Computed values

crystal & system & theory & remark & result \\
\hline
amorphous indium gallium oxide with an atomic In:Ga ratio of 2:1 & In atom (bonded to 6 O at 2.07 to 2.49 Å), non-defective cell, melt-quench realization 4 & r²SCAN with semicore states & such values missed their lab check, which had only other elements; a learned potential made the glass & ¹¹⁵In quadrupole coupling C_Q (eQV_zz/h) -242 MHz \\
amorphous gallium zinc oxide with an atomic Ga:Zn ratio of 1:2 & Zn atom (bonded to 4 O; 3.36 Å from the defect) at an O vacancy (charge +2; the missing O was bonded to 1 Ga and 3 Zn; nearest metals Zn at 2.1 Å, Ga at 2.3 Å, Zn at 2.5 Å, Zn at 2.7 Å and Zn at 2.9 Å) & LAK on r²SCAN geometries & such values missed their lab check; a learned potential made the glass; includes a lasting rearrangement of the glass & ⁶⁷Zn NQCC (C_Q) -21.3 MHz \\